{"compound": "tin impurity at the Σ5 (210)[001] symmetric tilt boundary in fcc iridium", "system": "substituting for Ir, 3.03 solute atoms per nm²", "method": "PBEsol+SOC + Landauer transport", "remark": "the same calculation in r2SCAN missed its lab check on pure metals' clean boundaries; may not be converged", "Δγ_GB (specific resistance change from the clean GB) [fΩ m²]": 0.185, "specific resistance [fΩ m²]": 0.682, "mean electron reflection probability [%]": 57.2, "ballistic Landauer conductance per unit area [×10¹⁵ S/m²]": 0.8383}
{"compound": "aniline adsorbed on amorphous Al2O3 with 7.2 OH per nm²", "system": "coverage 0.90 per nm², intact", "method": "RPA@PBEsol//r2SCAN+rVV10", "remark": "not checked against measurements; one small patch, and a learned potential made the glass; the surface is metastable, as it has a lower form", "E_ad (negative values indicate attraction to the surface) [eV]": -1.26}